Task: estimate the PBEsol ΔSCF on r2SCAN+rVV10 geometries result for a surface Zr atom (bonded to 6 O, and to N of the adsorbate; 1.0 Å below the adsorbate-free surface's top heavy atom) beside the adsorbed product of the step O-H* + Ta(NtBu)(NEt2)3 → O-Ta(NtBu)(NEt2)2* + HNEt2 on hydroxylated m-ZrO2(001) at a bridging OH coverage of 7.5 nm⁻² (surface coverage 0.93 nm⁻²) (remark: its lab check passed, but had no case like this; the product may have lower forms; less sure for a transition metal in a compound).
Answer: Zr 3d5/2 binding energy shift relative to the substrate peak -0.14 eV

Task: estimate the HSE06-D3(BJ)//r2SCAN+rVV10 result for the reaction N-H* + GeMe4 → N-GeMe3* + CH4 (first ligand exchange) on β-Si3N4(0001) with NH2 at 6.0 × 10¹⁴ cm⁻² and NH at 6.0 × 10¹⁴ cm⁻² (simulation cell of area 1.50 nm²) (remark: not checked against measurements).
Answer: energy change on reactant adsorption (adsorbed minus separated) -0.49 eV, reaction energy from separated reactants to separated products -0.69 eV, E(adsorbed products before desorption) − E(separated reactants) -0.85 eV and gaseous product desorption energy 0.16 eV

Task: estimate the PBEsol on r2SCAN geometries result for rhodium diffusing by the vacancy mechanism in C1 Zr1 [Fm-3m] (C-site species + V_C pair, chemical-potential range cut off by elemental precipitation or spontaneous vacancies, stability against other compounds not imposed) (remark: the same calculation in r2SCAN missed its lab check; diffusion in real samples may be far faster).
Answer: diffusion activation energy at the equilibrium vacancy concentration under Zr-rich conditions 2.22 eV and diffusion activation energy at the equilibrium vacancy concentration under C-rich conditions 3.19 eV

Q: What does LAK on r2SCAN geometries give for an O atom (bonded to 2 Ga and 2 Zn; to 2 Ga and 1 Zn without the defect; 3.93 Å from the defect) at interstitial H (charge -1; as a hydroxyl; nearest metals Ga at 2.4 Å, Zn at 2.5 Å, Zn at 2.5 Å, Zn at 2.7 Å and Zn at 2.7 Å) in amorphous ternary oxide containing gallium and zinc in a mole ratio of 1 to 2 (remark: such values missed their lab check; a learned potential made the glass; metals trap two of the electrons, and in HSE06 such forms are almost never as stable as charge +1; includes a lasting rearrangement of the glass)?
A: The NQCC C_Q for ¹⁷O is 2.89 MHz.

Task: estimate the RPBE ΔSCF on r2SCAN+rVV10 geometries result for a Cl atom (bonded to Ge, and to Cu of the surface; one of 2 alike) of intact adsorbed GeCl2 on bare Cu(111) surface (surface coverage 1.14 nm⁻²) (remark: not checked against measurements; at best metastable, as a reacted form is lower).
Answer: Cl 2p3/2 binding energy shift relative to Cl bonded to Ge in gas-phase GeCl2 (work function of the adsorbate-free surface added) -2.53 eV

Task: estimate the r2SCAN meta-GGA result for a nitrogen-on-carbon substitution next to a boron-on-silicon substitution (N_C–B_Si) in 3C-SiC [F-43m] (3C polytype, charge 0, C3v symmetry, atom: the defect's N, with 3 Si as neighbours).
Answer: Einstein frequency along the stiffest axis (all other atoms fixed) 708 cm^-1, single-atom vibrational frequency along the axis of intermediate stiffness with all other atoms frozen 706 cm^-1 and ν̃_E (softest axis, all other atoms fixed) 458 cm^-1

Task: estimate the PBEsol on r2SCAN geometries result for Pd migration by the vacancy mechanism in RhSi [Pnma] (on Si's site, paired with a vacancy of Si, axes b < a < c, rich limits set by the pure elements or spontaneous vacancies, ignoring other compounds) (remark: the same calculation in r2SCAN missed its lab check; diffusion in real samples may be far faster).
Answer: diffusion activation energy at the equilibrium vacancy concentration under Rh-rich conditions 1.79 eV and diffusion activation energy at the equilibrium vacancy concentration under Si-rich conditions 3.56 eV

Task: estimate the r2SCAN meta-GGA result for Ga1 N1 [F-43m] (tensile axis ∥ [110], all other σ_ij = 0).
Answer: Young's modulus E in the linear elastic regime 293 GPa